Within PBEsol on r2SCAN geometries, one impact of a neutral 75 eV Ar atom on bare Mo(110) slab (perpendicular incidence, nominal impact point 0.1 Å from the topmost Mo, incidence axis 0.10 Å from Mo in the top layer and 1.47 Å from Mo 2.1 Å below that layer, Ts = 0 K) (remark: not checked against measurements; a longer run might end differently; not converged with the k-mesh; one trajectory, not a mean) is found to have a net energy change of the relaxed slab plus any departed species at rest, relative to the pristine slab and the free projectile of 3.06 eV. Within harmonic transition-state theory on r2SCAN+rVV10//rev-vdW-DF2, the reaction Rh(MeCp)* → Rh(cyclo[C(CH2)CHCHCHCH])* + H* on Rh(100) (remark: the same calculation in rev-vdW-DF2 missed its lab check on barriers; an adsorbate's ring lies on the surface, and has nearly left its metal; the barrier may be too low, as DFT didn't follow the whole path) is found to have a log10 kb (s⁻¹ per site, unit coverages) at 300 °C of 4.4. Within G0W0@ωB97X-D3(BJ)//ωB97X-D3(BJ), gaseous TiF(NMe2) (name: (dimethylamido)fluorotitanium) (remark: not checked against measurements) is found to have an EB of occupied level 1 (numbered from the HOMO, degenerate levels grouped) of 6.7 eV, an EB of occupied level 2 (numbered from the HOMO, degenerate levels grouped) of 7.8 eV, an EB of occupied level 3 (numbered from the HOMO, degenerate levels grouped) of 8.7 eV, an EB of occupied level 4 (numbered from the HOMO, degenerate levels grouped) of 11.3 eV, an EB of occupied level 5 (numbered from the HOMO, degenerate levels grouped) of 13.4 eV and an EB of occupied level 6 (numbered from the HOMO, degenerate levels grouped) of 13.5 eV. Within DD-PBE0, interstitial Cl in amorphous In-Ga-Zn oxide (In:Ga:Zn = 2:1:1) (mean over sites, Fermi level at the conduction band minimum, against ½Cl2) (remark: a learned potential made the glass; not checked against measurements) is found to have a formation energy in charge state -1 of -1.23 eV. an ethylcyclopentadienyl (EtCp) adlayer on Ir(100) (A = 1.86 nm²) was studied in rev-vdW-DF2 (remark: not checked against measurements; a forced packing, past saturation), where its E_f per adsorbate at 3.2 nm⁻² (average, referenced to CH₄(g) and H₂(g)) equals 4.80 eV and its E_f per adsorbate at 3.8 nm⁻² (average, referenced to CH₄(g) and H₂(g)) equals 5.32 eV. Osmium at the titanium position in tetragonal SrTiO₃ (charge +2, spin 1, about C1 symmetry, nucleus: Ti with 6 O at 1.88 to 2.01 Å, 3.94 Å from the atom with the most spin) was studied in r2SCAN on HSE06 geometries (remark: not checked against measurements; some of the distortion may be the host's own), where its CQ(⁴⁷Ti) equals 9.37 MHz. Within r2SCAN+rVV10, V- and N-doped o-ZrO₂ (Pca2₁), V on 3.12% of cation sites and N on 1.56% of anion sites (fully relaxed, one Zr₃₁VO₆₃N special quasirandom structure (SQS), single-domain, x_1 along the long axis and x_3 along P, with P referenced to fluorite) (remark: functionals disagree widely) is found to have a clamped-ion piezoelectric constant e33 of 0.67 C/m2 and an ion-relaxation contribution to e33 of -2.41 C/m2. Within r2SCAN+rVV10, the band of the Si-N stretch of NH2 bonded to Si (2 modes per cell) at the reacting site before the step N-H* + SiMe3(NMe2) → N-SiMe3* + HNMe2 on (101̄0) surface of β-Si₃N₄ bearing 4.5 NH₂ and 4.5 NH per square nanometer (simulation cell of 1.3 nm²) (remark: not checked against measurements) is found to have an infrared intensity I⊥ (per cell, field perpendicular to the surface plane) of 70 km/mol.